Computed values

formula	space group	system	method	remark	result
baddeleyite-type HfO<sub>2</sub>	-	magnesium substituting for hafnium complexed with copper in an interstitial position (Mg<sub>Hf</sub>–Cu<sub>i</sub>), charge +2, spin 1/2, about C1 symmetry, nucleus: O with 3 Hf at 2.05 to 2.14 Å, 2.64 Å from the atom with the most spin	HSE06	-	isotropic hyperfine interaction with the oxygen-17 nucleus -11.4 MHz; ¹⁷O dipolar hyperfine coupling T (A∥ = a<sub>iso</sub> + 2T) -13.6 MHz; eQV_zz/h at the ¹⁷O nucleus -1.17 MHz; EFG asymmetry parameter η 0.84; local spin population from Voronoi analysis 0.077 electrons; spin-up minus spin-down s occupation in the atom's PAW sphere 0.002 electrons
theta-Al2O3	C2/m	Mg on Al's site next to a vacancy of O, charge 0, spin 1/2, on the O site with 3 Al at a mean 1.83 Å and the Al site with 6 O at a mean 1.93 Å, about C1 symmetry, nucleus: O with 3 Al at 1.80 to 1.95 Å and 1 Mg at 2.10 Å, 4.24 Å from the atom with the most spin	DD-PBE0 on HSE06 geometries	this charge is never the stable one	isotropic hyperfine interaction with the oxygen-17 nucleus -15.1 MHz; ¹⁷O dipolar hyperfine coupling T (A∥ = a<sub>iso</sub> + 2T) -2.43 MHz; eQV_zz/h at the ¹⁷O nucleus -2.18 MHz; local spin population from Voronoi analysis 0.017 electrons
baddeleyite (ZrO<sub>2</sub>)	-	germanium substituting for zirconium complexed with germanium substituting for zirconium (GeZr–GeZr), charge -1, spin 1/2, about C1 symmetry, nucleus: O with 1 Ge at 1.87 Å and 2 Zr at 2.09 to 2.11 Å, 1.87 Å from the atom with the most spin	HSE06	this charge is never the stable one	isotropic hyperfine interaction with the oxygen-17 nucleus -20.3 MHz; ¹⁷O dipolar hyperfine coupling T (A∥ = a<sub>iso</sub> + 2T) -9.91 MHz; eQV_zz/h at the ¹⁷O nucleus -3.03 MHz; EFG asymmetry parameter η 0.62; local spin population from Voronoi analysis 0.058 electrons; spin-up minus spin-down s occupation in the atom's PAW sphere 0.003 electrons
ordered Hf<sub>0.5</sub>Zr<sub>0.5</sub>O<sub>2</sub>	Pc	iron substituting for hafnium (FeHf), polar orthorhombic phase, Hf and Zr in alternate (001) planes, charge +1, spin 5/2, about C1 symmetry, nucleus: O with 2 Hf at 2.02 to 2.21 Å and 1 Zr at 2.16 Å, 4.0 Å from the atom with the most spin	HSE06	a lower, rearranged state exists	isotropic hyperfine interaction with the oxygen-17 nucleus -2.87 MHz; ¹⁷O dipolar hyperfine coupling T (A∥ = a<sub>iso</sub> + 2T) -2.63 MHz; eQV_zz/h at the ¹⁷O nucleus 1.88 MHz; EFG asymmetry parameter η 0.65; local spin population from Voronoi analysis 0.071 electrons; spin-up minus spin-down s occupation in the atom's PAW sphere 0.002 electrons